DFT results

[Ge(C2O4)(H2O)] (solvent: water), distorted trigonal pyramidal, singlet, ligand bound by 2 carboxyl O; ligand, in any protonation state: oxalate by ωB97M-V/SMD//B3LYP-D4 with no outer waters -> Wiberg bond index (WBI) for Ge–O(carboxyl) 0.57, Ge–O(H2O) WBI 0.44